ZnRh₉W₂ in P4/mmm, Pd incorporated on the Rh sublattice (site 4 of 4), 11.1% Pd
functional: r²SCAN
unit-cell edge length a: 3.825 angstrom
lattice parameter c: 11.52 angstrom
⟨d_NN⟩ (dopant site, 12-fold coordination): 2.715 angstrom
volumetric strain based on volume per atom: 0.517 %